* alpha-gallium nitride, Ge_Ga-H_i associate, lowest-energy structure taken separately for each charge: DD-r²SCAN (remark: not checked against measurements) relaxation volume of the defect with charge 0 1.8 Å^3, dE_f/dε for biaxial strain in the (001) plane, tension positive, q = 0 -1 meV/%, lowest slope of formation energy vs. tensile strain among defect orientations, uniaxial stress along [100], charge 0 -16 meV/%, strain derivative of the defect formation energy for uniaxial stress along [100] (tensile strain positive), charge state 0, maximum over defect orientations 8 meV/%
* a free-standing (101) film of 6 cation layers cut from polar orthorhombic (Pmn21) HfO2, indexed on a 3.4 × 5.1 × 3.8 Å cell, with 1 × (F⁻ added on the positive face and O replaced by F on the negative face) per 26 Å² cell: PBEsol on r²SCAN+rVV10 geometries (remark: not checked against measurements; includes the effect of the field from its faces' net charge; it may have no barrier to the lower form; rough, as the bare film leaves this phase; only metastable) reaction energy per pair of surface charges added to the bare film, consuming HF and releasing H2O (negative = favorable) -0.323 eV
* amorphous In-Ga-Zn-O (In:Ga:Zn = 1:1:2), Zn atom (bonded to 4 O at 1.89 to 2.04 Å), no defects, quench #6: r²SCAN with semicore states (remark: such values missed their lab check; a learned potential made the glass) ⁶⁷Zn quadrupole coupling constant (C_Q) 22.2 MHz
* the gas-phase silylation RhCp(CO)2 + SiH4 → Rh(SiH3)(CO)2 + CpH: PW6B95-D3(BJ)//ωB97X-D3(BJ) (remark: not checked against measurements; a lower saddle may exist) relative enthalpy ΔH of the singlet TS in step 2 of 2 at 298 K (separated reactants as zero) 135.0 kJ/mol
* further Zn atom added to Mo(110) with an existing Zn coverage of 14.3 atoms nm⁻², 1.12 nm² surface supercell: rev-vdW-DF2 minimum Zn(ads)-Zn(surf) bond distance 2.52 Å
* near-interface regular Ga–O bond, a-HfO2 on a-InGa3Zn2O8, 1.6 Å into the amorphous InGa3Zn2O8 from interface 2, total charge 0, reaction: Ga-O + H2O → Ga-OH + H-O: r²SCAN + harmonic transition-state theory (remark: one path at one site in one model; only H's modes are counted, with one too many at the saddle; no tunnelling; not checked against measurements) H/D KIE for the forward step at 125 °C 0.9, H/D KIE for the forward step at 400 °C 1.0, deuterium kinetic isotope effect (kH/kD) for the backward reaction at 125 °C 0.6, deuterium kinetic isotope effect (kH/kD) for the backward reaction at 400 °C 0.8
* low quartz (silica), Se_O, μ_tot(q = -1) = 1 μB, μ_tot(q = -2) = 0 μB, q = -1 in a metastable atomic configuration: HISS (remark: one charge is never the lowest (negative U)) total mass-weighted distortion ΔQ (-1/-2) 3.88 amu^½ Å, maximum displacement of any atom between the q = -1 and q = -2 geometries 0.29 Å
* 3C-SiC [F-43m], Zn on C's site, charge +1, 3 unpaired electrons, no free-carrier scattering, 1e20 defects/cm³: r²SCAN + T-matrix and Boltzmann transport (remark: this method missed its lab check on dopants that give free carriers; leaves out scattering by the defect's spin or reorientation) average phonon-defect scattering rate at 2 THz due to the mass difference only 0.27 ns⁻¹, average phonon-defect scattering rate at 3 THz due to the mass difference only 1.7 ns⁻¹, average phonon-defect scattering rate at 4 THz due to the mass difference only 7.8 ns⁻¹, average phonon-defect scattering rate at 6 THz due to the mass difference only 120 ns⁻¹, average phonon-defect scattering rate at 8 THz due to the mass difference only 120 ns⁻¹, average phonon-defect scattering rate at 12 THz due to the mass difference only 54 ns⁻¹
* isolated neutral Ar–Cu atom pair, lowest state found, referenced to the free atoms: scalar-relativistic MP2 (remark: not checked against measurements) interaction energy ΔE_int at 0.2 Å 9827.1 eV, interaction energy ΔE_int at 0.25 Å 6103.7 eV, interaction energy ΔE_int at 0.3 Å 3929.8 eV, interaction energy ΔE_int at 0.35 Å 2639.0 eV, interaction energy ΔE_int at 0.4 Å 1851.5 eV, interaction energy ΔE_int at 0.45 Å 1350.6 eV
* Al2O3 [R-3c], corundum-type structure, in shear on (01-12) along [01-1-1], other stresses relaxed: GGA-PBEsol (remark: the same calculation in r2SCAN missed its lab check) theoretical strength in shear τth (first local maximum of the Cauchy stress) 35.6 GPa
* the aqueous cleavage of the Si-Ge bond of SiH2(OH)-GeH3 (a cluster model of SiGe) by F⁻, 3 further explicit waters, etchant at 1 mol/L, associative path: r²SCAN-D4/SMD//B3LYP-D4 (remark: this method missed its lab check) Gibbs free energy of the reactant complex relative to the separated reactants at 25 °C 16.2 kJ/mol, ΔG for forming the first intermediate, an adduct, from the separate reactants at 25 °C 29.7 kJ/mol, ΔG of TS2 vs. separated reactants (Si–Ge cleavage, 25 °C) 30.6 kJ/mol, ΔG of the second intermediate vs. separated reactants (bond broken, new group bound to the center, 25 °C) 18.5 kJ/mol, ΔG(TS3, H transfer) vs. separated reactants at 25 °C 12.3 kJ/mol, ΔGPC relative to isolated reactants (T = 25 °C) -53.8 kJ/mol
* amorphous In2O3, O atom (neighbours In at 1.99 Å (which has 5 O), In at 2.06 Å (6 O), In at 2.11 Å (6 O)), defect-free, quenched sample 3, 1 eV broadening, energy scale calibrated to ZnO's measured peak: r²SCAN with a full core hole (remark: such values missed their lab check; a learned potential made the glass) leading-edge position of the O K-edge XAS at σ_abs = 0.25 Mb 531.60 eV, E_centroid (O K-edge XAS, 528–548 eV) 538.54 eV, position of the 1st of 3 absorption peaks at the O K edge 533.2 eV, O K-edge XAS peak position (peak 2 of 3) 538.0 eV, energy of the 3rd of 3 absorption maxima at the oxygen K edge 545.7 eV
* TiCl3(ads) on the mixed Si–Ti termination of C54-TiSi2(131) (unit cell edges a < b < c): r²SCAN+rVV10//rev-vdW-DF2 (remark: the same calculation in rev-vdW-DF2 missed its lab check) E_ads (negative if bound) -4.48 eV, E_f [reference phases: Ti(s), HCl(g), H2(g)] -7.52 eV
* tungsten adatom on ruthenium (10-10): transition-state theory on PBEsol (remark: the same calculation in r2SCAN+rVV10 missed its lab check on barriers; the prefactor is assumed, and may be tenfold off) adatom-surface atom exchange rate per path at 25 °C 5e-17 s⁻¹, adatom-surface atom exchange rate per path at 100 °C 3e-11 s⁻¹, adatom-surface atom exchange rate per path at 250 °C 0.00012 s⁻¹, adatom-surface atom exchange rate per path at 400 °C 0.54 s⁻¹
* reaction Al(iPr-amd)Cl* → Al(iPr-amd)* + Cl* on Al-terminated θ-CuAl2(001), iPr-amd: N,N'-diisopropylacetamidinate: optB88-vdW//rev-vdW-DF2 (remark: this method puts whole depositions too far uphill) reaction energy for separately adsorbed reactants and products 0.49 eV
* palladium silicide (Pd2Si) [#189], interstitial H diffusion, excluding tunneling effects, slowest principal axis of D, parallel to [001]: PBEsol + harmonic transition-state theory on rescaled r²SCAN geometries and vibrations (remark: not checked against measurements) log₁₀[D(100 °C)/(m² s⁻¹)] -13.9, log₁₀[D(400 °C)/(m² s⁻¹)] -10.8, log₁₀[D(800 °C)/(m² s⁻¹)] -9.4, effective activation energy of diffusivity, −kB d(ln D)/d(1/T), at 400 °C 0.51 eV, common logarithm of the diffusion frequency factor D₀ in m²/s at 400 °C -6.9